Relaxed structures from a DFT study of these cases:
- the reaction Mn* + Cl* + HNMe2(g) → Mn(NMe2)* + HCl(g) at a top Mn atom (originally bonded to 5 Cl) on MnCl2(10-14)
- the reaction Mn(NMe2)* + Cl* → Mn vacancy + MnCl(NMe2)(g) at a top Mn atom (originally bonded to 5 Cl) on MnCl2(10-14)
- the reaction Mn* + 2 Cl* → Mn vacancy + MnCl2(g) at a top Mn atom (originally bonded to 5 Cl) on MnCl2(10-14)
- the reaction Mn* + 2 Cl* + HNMe2(g) → Mn vacancy + MnCl(NMe2)(g) + HCl(g) at a top Mn atom (originally bonded to 5 Cl) on MnCl2(10-14)
- the etch reaction MnCl2(s) + HNMe2(g) → MnCl(NMe2)(g) + HCl(g) of bulk MnCl2 (R-3m)
- a top Mn atom (originally bonded to 5 Cl) carrying 1 NMe2 (the surface has 1 Cl fewer) on MnCl2(10-14)

They can include metastable forms and reference structures, such as a clean host or a free molecule. Learned potentials proposed many of the starting structures, and made any amorphous part.

A slab (C2Cl47H6Mn24N, net moment 120 μB), relaxed in r2SCAN+rVV10 with the first 18 atoms held:
80
Lattice="13.1473 0 0 5.2802 12.0403 0 0 0 27.5" pbc="T T F"
Cl 13.055 0.14 6
Cl 2.979 2.147 6
Cl 6.051 4.154 6
Cl 9.121 6.161 6
Cl 12.193 8.168 6
Cl 15.264 10.174 6
Cl 8.175 0.903 6.336
Cl 11.246 2.909 6.336
Cl 14.317 4.916 6.336
Cl 4.241 6.923 6.336
Cl 7.312 8.93 6.336
Cl 10.383 10.937 6.336
Mn 10.707 0.38 6.488
Mn 13.779 2.386 6.488
Mn 3.703 4.393 6.488
Mn 6.774 6.4 6.488
Mn 9.845 8.407 6.488
Mn 12.916 10.414 6.488
Mn 8.017 1.139 8.828
Mn 11.093 3.146 8.829
Mn 14.161 5.153 8.837
Mn 4.085 7.148 8.83
Mn 7.165 9.164 8.827
Mn 10.231 11.172 8.838
Cl 10.524 0.661 8.929
Cl 5.538 1.575 8.892
Cl 13.59 2.661 8.929
Cl 8.61 3.591 8.865
Cl 3.512 4.659 8.921
Cl 11.687 5.594 8.894
Cl 6.595 6.673 8.919
Cl 14.758 7.597 8.908
Cl 9.676 8.689 8.921
Cl 4.688 9.59 8.905
Cl 12.741 10.696 8.929
Cl 7.751 11.61 8.909
Cl 7.955 1.257 11.387
Cl 2.958 2.122 11.405
Cl 11.009 3.253 11.389
Mn 8.523 3.721 11.409
Cl 6.02 4.157 11.365
Cl 14.098 5.233 11.404
Cl 9.129 6.189 11.364
Cl 4.033 7.184 11.379
Cl 12.221 8.176 11.407
Cl 7.153 9.223 11.377
Cl 10.18 11.262 11.404
Cl 13.038 0.079 11.476
Mn 5.468 1.664 11.459
Mn 11.635 5.694 11.462
Mn 14.722 7.683 11.481
Mn 4.668 9.62 11.47
Cl 15.324 10.165 11.475
Mn 7.687 11.676 11.483
H 10.059 1.367 13.367
Mn 2.761 2.35 13.849
Mn 5.84 4.422 13.806
Mn 8.957 6.464 13.805
Mn 12.879 0.171 13.949
Cl 8.39 3.927 13.912
Mn 12.091 8.447 13.851
Cl 4.677 9.608 13.932
Mn 15.302 10.349 13.947
Cl 5.351 1.886 13.955
Cl 11.475 5.892 13.957
Cl 14.59 7.836 13.986
Cl 7.6 11.855 13.987
Cl 3.493 4.601 14.332
Cl 6.61 6.649 14.333
Cl 9.732 8.686 14.331
C 10.15 1.232 14.446
Cl 13.564 2.496 14.389
Cl 12.897 10.654 14.392
N 10.938 0.025 14.735
H 9.138 1.163 14.864
H 10.622 2.132 14.86
C 16.325 11.906 16.197
H 16.907 11.013 16.444
H 11.534 0.734 16.66
H 15.334 11.81 16.662

A slab (C2Cl47H6Mn24N, net moment 120 μB), relaxed in r2SCAN+rVV10 with the first 18 atoms held:
80
Lattice="13.1473 0 0 5.2802 12.0403 0 0 0 27.5" pbc="T T F"
Cl 13.055 0.14 6
Cl 2.979 2.147 6
Cl 6.051 4.154 6
Cl 9.121 6.161 6
Cl 12.193 8.168 6
Cl 15.264 10.174 6
Cl 8.175 0.903 6.336
Cl 11.246 2.909 6.336
Cl 14.317 4.916 6.336
Cl 4.241 6.923 6.336
Cl 7.312 8.93 6.336
Cl 10.383 10.937 6.336
Mn 10.707 0.38 6.488
Mn 13.779 2.386 6.488
Mn 3.703 4.393 6.488
Mn 6.774 6.4 6.488
Mn 9.845 8.407 6.488
Mn 12.916 10.414 6.488
Cl 4.678 9.609 8.727
Mn 8.008 1.145 8.831
Mn 11.09 3.158 8.829
Mn 14.159 5.161 8.843
Mn 4.077 7.122 8.819
Mn 7.197 9.163 8.82
Mn 10.221 11.179 8.844
Cl 10.524 0.659 8.928
Cl 5.518 1.574 8.883
Cl 13.593 2.665 8.927
Cl 8.611 3.587 8.881
Cl 3.517 4.66 8.929
Cl 11.697 5.61 8.882
Cl 6.588 6.688 8.923
Cl 14.777 7.607 8.941
Cl 9.676 8.683 8.928
Cl 12.734 10.694 8.926
Cl 7.733 11.6 8.943
Mn 4.583 9.757 11.148
Cl 7.931 1.233 11.368
Cl 2.945 2.118 11.422
Cl 11.038 3.263 11.367
Cl 6.04 4.152 11.366
Cl 14.116 5.237 11.4
Cl 9.129 6.166 11.365
Cl 4.077 7.312 11.378
Cl 12.233 8.182 11.419
Cl 7.025 9.24 11.379
Cl 10.168 11.25 11.401
Mn 5.457 1.667 11.46
Mn 8.556 3.668 11.459
Mn 11.637 5.703 11.457
Cl 13.017 0.07 11.552
Mn 14.725 7.679 11.558
Cl 15.347 10.18 11.553
Mn 7.689 11.675 11.556
H 4.898 9.275 13.437
Mn 5.863 4.404 13.807
Mn 8.972 6.432 13.806
Mn 2.792 2.326 13.884
Cl 8.389 3.928 13.946
Cl 11.487 5.865 13.95
Mn 12.115 8.406 13.88
Mn 12.605 0.43 14.015
Cl 10.261 1.07 13.985
Cl 5.367 1.873 13.953
Cl 14.577 7.825 14.003
Mn 15.186 10.707 14.013
Cl 7.612 11.874 14.003
Cl 3.522 4.603 14.329
Cl 6.608 6.661 14.29
Cl 9.738 8.654 14.329
Cl 13.61 2.57 14.473
C 4.789 9.443 14.517
Cl 12.823 10.638 14.471
N 17.152 10.645 14.79
H 4.319 8.538 14.922
H 5.806 9.508 14.922
C 17.051 10.799 16.256
H 16.47 11.69 16.506
H 16.564 9.929 16.718
H 4.896 10.893 16.718

A molecule (C2ClH6MnN, net moment 5 μB), relaxed in r2SCAN+rVV10:
11
C2ClH6MnN
Mn 0.263 1.605 1.235
Cl 0.551 3.318 2.561
N 0.022 0.141 0.102
C -1.22 -0.174 -0.567
C 1.055 -0.824 -0.203
H -1.602 -1.162 -0.271
H -1.099 -0.187 -1.66
H -1.993 0.562 -0.331
H 0.768 -1.839 0.111
H 1.991 -0.575 0.304
H 1.264 -0.866 -1.282
